Q: What does r²SCAN+rVV10 give for C8H10N2 in P21/c?
A: The electron band mass is 1.90 m₀.

Q: What does r²SCAN+U give for F4NiSr in No. 36?
A: The electron band mass is 14.00 m₀.

Task: estimate the r²SCAN+rVV10 result for Br6In2Pb in No. 146.
Answer: electron band mass 0.82 m₀

Task: estimate the HSE06+SOC result for Hg2CdSe2S in Cmc21.
Answer: electron band mass 0.07 m₀

Task: estimate the r²SCAN+U result for MnNbO8Ti2 in No. 65.
Answer: electron band mass 12.00 m₀

Q: What does r²SCAN+U give for AsCeO3 in No. 11?
A: The electron band mass is 7.00 m₀.

Task: estimate the r²SCAN+U result for YCrMoO6 in P-31c.
Answer: electron band mass 2.20 m₀

Q: What does r²SCAN+rVV10 give for AsHSr2 in No. 14?
A: The electron band mass is 1.00 m₀.

Q: What does r2SCAN give for rubidium pentahydrogen diphosphate in No. 15?
A: The electron band mass is 0.52 m₀.

Q: What does r²SCAN+rVV10 give for chrysene (C18H12)?
A: The electron band mass is 1.60 m₀.

Task: estimate the r²SCAN+rVV10 result for C18H16N2 in No. 2.
Answer: electron band mass 2.70 m₀

Task: estimate the r2SCAN result for Cr3RbSe3 in No. 176.
Answer: electron band mass 1.10 m₀

Q: What does r2SCAN give for F8NaRb3Zn2 in No. 164?
A: The electron band mass is 0.59 m₀.

Task: estimate the r2SCAN result for AlCuSTe in No. 24.
Answer: electron band mass 0.27 m₀

Task: estimate the r²SCAN+rVV10 result for PaPm3Rb3S8 in No. 166.
Answer: electron band mass 0.80 m₀

Task: estimate the r2SCAN result for spinel magnesium indium oxide.
Answer: electron band mass 0.28 m₀